ordered In₀.₅Ga₁.₅O₃ (Cm) | a learned potential, on slabs that it relaxed and DFT didn't | average surface energy of the equilibrium crystal shape from slabs relaxed with a machine-learned potential rather than DFT: 1.28 J m⁻² | percentage area of the dominant form in the equilibrium habit, from slabs optimised with a machine-learned interatomic potential and not DFT: 29 % | equilibrium morphology flatness from MLFF-optimised slabs without DFT re-optimisation: 1.21 | Wulff shape elongation (MLIP-relaxed slabs, no DFT relaxation): 1.13 | sphericity Ψ of the Wulff construction from slabs optimized with a machine-learned interatomic potential and not with DFT: 0.91
ZnGeTeO6 (P312) | a learned potential, on slabs that it relaxed and DFT didn't | average surface energy of the equilibrium crystal shape from slabs relaxed with a machine-learned potential rather than DFT: 1.237 J m⁻² | percentage area of the dominant form in the equilibrium habit, from slabs optimised with a machine-learned interatomic potential and not DFT: 30 % | equilibrium morphology flatness from MLFF-optimised slabs without DFT re-optimisation: 1.88 | Wulff shape elongation (MLIP-relaxed slabs, no DFT relaxation): 1 | sphericity Ψ of the Wulff construction from slabs optimized with a machine-learned interatomic potential and not with DFT: 0.90
InNbTeO₅(TeO₃) (Pca2₁) | a learned potential, on slabs that it relaxed and DFT didn't | average surface energy of the equilibrium crystal shape from slabs relaxed with a machine-learned potential rather than DFT: 1.06 J m⁻² | percentage area of the dominant form in the equilibrium habit, from slabs optimised with a machine-learned interatomic potential and not DFT: 33 % | equilibrium morphology flatness from MLFF-optimised slabs without DFT re-optimisation: 1 | Wulff shape elongation (MLIP-relaxed slabs, no DFT relaxation): 1.104 | sphericity Ψ of the Wulff construction from slabs optimized with a machine-learned interatomic potential and not with DFT: 0.94
Ta2Al4C5 (R-3m) | a learned potential, on slabs that it relaxed and DFT didn't | average surface energy of the equilibrium crystal shape from slabs relaxed with a machine-learned potential rather than DFT: 1.65 J m⁻² | percentage area of the dominant form in the equilibrium habit, from slabs optimised with a machine-learned interatomic potential and not DFT: 60 % | equilibrium morphology flatness from MLFF-optimised slabs without DFT re-optimisation: 1.5 | Wulff shape elongation (MLIP-relaxed slabs, no DFT relaxation): 1 | sphericity Ψ of the Wulff construction from slabs optimized with a machine-learned interatomic potential and not with DFT: 0.82
Hf4ZnN2 (Cmcm) | a learned potential, on slabs that it relaxed and DFT didn't | average surface energy of the equilibrium crystal shape from slabs relaxed with a machine-learned potential rather than DFT: 2.32 J m⁻² | percentage area of the dominant form in the equilibrium habit, from slabs optimised with a machine-learned interatomic potential and not DFT: 34 % | equilibrium morphology flatness from MLFF-optimised slabs without DFT re-optimisation: 1.02 | Wulff shape elongation (MLIP-relaxed slabs, no DFT relaxation): 1.07 | sphericity Ψ of the Wulff construction from slabs optimized with a machine-learned interatomic potential and not with DFT: 0.94
Ti₅O₈ (P1) | a learned potential, on slabs that it relaxed and DFT didn't | average surface energy of the equilibrium crystal shape from slabs relaxed with a machine-learned potential rather than DFT: 1.54 J m⁻² | percentage area of the dominant form in the equilibrium habit, from slabs optimised with a machine-learned interatomic potential and not DFT: 18 % | equilibrium morphology flatness from MLFF-optimised slabs without DFT re-optimisation: 1.005 | Wulff shape elongation (MLIP-relaxed slabs, no DFT relaxation): 1.06 | sphericity Ψ of the Wulff construction from slabs optimized with a machine-learned interatomic potential and not with DFT: 0.93
Nb₉VO₂₅ (I4̄) | a learned potential, on slabs that it relaxed and DFT didn't | average surface energy of the equilibrium crystal shape from slabs relaxed with a machine-learned potential rather than DFT: 1.14 J m⁻² | percentage area of the dominant form in the equilibrium habit, from slabs optimised with a machine-learned interatomic potential and not DFT: 33 % | equilibrium morphology flatness from MLFF-optimised slabs without DFT re-optimisation: 1.14 | Wulff shape elongation (MLIP-relaxed slabs, no DFT relaxation): 1 | sphericity Ψ of the Wulff construction from slabs optimized with a machine-learned interatomic potential and not with DFT: 0.92
Ba₄Nb₃O₁₀ (I4/mmm) | a learned potential, on slabs that it relaxed and DFT didn't | average surface energy of the equilibrium crystal shape from slabs relaxed with a machine-learned potential rather than DFT: 1.03 J m⁻² | percentage area of the dominant form in the equilibrium habit, from slabs optimised with a machine-learned interatomic potential and not DFT: 50 % | equilibrium morphology flatness from MLFF-optimised slabs without DFT re-optimisation: 1.92 | Wulff shape elongation (MLIP-relaxed slabs, no DFT relaxation): 1 | sphericity Ψ of the Wulff construction from slabs optimized with a machine-learned interatomic potential and not with DFT: 0.83
Ba₂Ni₅Ge₄ (C2/m) | a learned potential, on slabs that it relaxed and DFT didn't | average surface energy of the equilibrium crystal shape from slabs relaxed with a machine-learned potential rather than DFT: 0.98 J m⁻² | percentage area of the dominant form in the equilibrium habit, from slabs optimised with a machine-learned interatomic potential and not DFT: 40 % | equilibrium morphology flatness from MLFF-optimised slabs without DFT re-optimisation: 1.67 | Wulff shape elongation (MLIP-relaxed slabs, no DFT relaxation): 1.05 | sphericity Ψ of the Wulff construction from slabs optimized with a machine-learned interatomic potential and not with DFT: 0.88
La7Mo7O30 (R-3) | a learned potential, on slabs that it relaxed and DFT didn't | average surface energy of the equilibrium crystal shape from slabs relaxed with a machine-learned potential rather than DFT: 0.75 J m⁻² | percentage area of the dominant form in the equilibrium habit, from slabs optimised with a machine-learned interatomic potential and not DFT: 70 % | equilibrium morphology flatness from MLFF-optimised slabs without DFT re-optimisation: 1 | Wulff shape elongation (MLIP-relaxed slabs, no DFT relaxation): 1.88 | sphericity Ψ of the Wulff construction from slabs optimized with a machine-learned interatomic potential and not with DFT: 0.86
Sc₅Hf₅Si₆ (Amm2) | a learned potential, on slabs that it relaxed and DFT didn't | average surface energy of the equilibrium crystal shape from slabs relaxed with a machine-learned potential rather than DFT: 2.04 J m⁻² | percentage area of the dominant form in the equilibrium habit, from slabs optimised with a machine-learned interatomic potential and not DFT: 20 % | equilibrium morphology flatness from MLFF-optimised slabs without DFT re-optimisation: 1.202 | Wulff shape elongation (MLIP-relaxed slabs, no DFT relaxation): 1.01 | sphericity Ψ of the Wulff construction from slabs optimized with a machine-learned interatomic potential and not with DFT: 0.96
Zr₄InC₂ (Cmcm) | a learned potential, on slabs that it relaxed and DFT didn't | average surface energy of the equilibrium crystal shape from slabs relaxed with a machine-learned potential rather than DFT: 2.08 J m⁻² | percentage area of the dominant form in the equilibrium habit, from slabs optimised with a machine-learned interatomic potential and not DFT: 33 % | equilibrium morphology flatness from MLFF-optimised slabs without DFT re-optimisation: 1.017 | Wulff shape elongation (MLIP-relaxed slabs, no DFT relaxation): 1.03 | sphericity Ψ of the Wulff construction from slabs optimized with a machine-learned interatomic potential and not with DFT: 0.93